DFT results

compound & space group & theory & result & experiment \\
\hline
Cs$_{2}$PaSe$_{3}$ & Cmcm & r2SCAN+rVV10 shifted to the HSE06 gap & long-wavelength refractive index 2.03; high-frequency dielectric constant ε$_{∞}$ 4.11; refractive index at a wavelength of 589 nm 2.15; long-wavelength refractive-index anisotropy 0.099; birefringence at 589 nm 0.271; photon energy hν at the 1 per micron onset of direct absorption 2.04 eV & - \\
Cs$_{2}$K$_{3}$TlF$_{6}$ & C2/m & r2SCAN shifted to the HSE06 gap & long-wavelength refractive index 1.57; high-frequency dielectric constant ε$_{∞}$ 2.46; refractive index at a wavelength of 589 nm 1.59; long-wavelength refractive-index anisotropy 0.013; birefringence at 589 nm 0.016; Abbe number 43 & - \\
CaCeBr$_{6}$ & C2/m & r2SCAN+rVV10 shifted to the HSE06 gap & long-wavelength refractive index 1.98; high-frequency dielectric constant ε$_{∞}$ 3.91; refractive index at a wavelength of 589 nm 2.16; long-wavelength refractive-index anisotropy 0.050; birefringence at 589 nm 0.107; photon energy hν at the 1 per micron onset of direct absorption 2.54 eV & - \\
RbMnBi & P4/nmm & r2SCAN+rVV10 shifted to the HSE06 gap & long-wavelength refractive index 3.01; high-frequency dielectric constant ε$_{∞}$ 9.09; refractive index at a wavelength of 589 nm 3.84; long-wavelength refractive-index anisotropy 0.263; birefringence at 589 nm 0.486; photon energy hν at the 1 per micron onset of direct absorption 1.18 eV & - \\
IrSe$_{2}$F & P3m1 & r2SCAN+rVV10 shifted to the HSE06 gap & long-wavelength refractive index 3.03; high-frequency dielectric constant ε$_{∞}$ 9.15; refractive index at a wavelength of 589 nm 3.58; long-wavelength refractive-index anisotropy 0.678; birefringence at 589 nm 1.059; photon energy hν at the 1 per micron onset of direct absorption 2.46 eV & - \\
Cs4CaSn3Br12 & Im-3m & r2SCAN+rVV10 shifted to the HSE06 gap & long-wavelength refractive index 2.16; high-frequency dielectric constant ε$_{∞}$ 4.68; refractive index at a wavelength of 589 nm 2.67; photon energy hν at the 1 per micron onset of direct absorption 1.95 eV; calculated E$_{onset}$ − E$_{g}$ 0.02 eV; photon energy hν at the 10 per micron onset of direct absorption 2.37 eV & - \\
hexagonal gallium monotelluride & - & r2SCAN+rVV10 shifted to the HSE06 gap & long-wavelength refractive index 2.97; high-frequency dielectric constant ε$_{∞}$ 8.80; refractive index at a wavelength of 589 nm 3.34; long-wavelength refractive-index anisotropy 0.121; birefringence at 589 nm 0.134; photon energy hν at the 1 per micron onset of direct absorption 1.98 eV & GaTe (C2/m): electronic permittivity 6.2 \\
Li$_{2}$MnHfO$_{4}$ & I-4m2 & r2SCAN+U shifted to the HSE06 gap & long-wavelength refractive index 1.94; high-frequency dielectric constant ε$_{∞}$ 3.75; refractive index at a wavelength of 589 nm 1.97; long-wavelength refractive-index anisotropy 0.033; birefringence at 589 nm 0.034; Abbe number 37 & - \\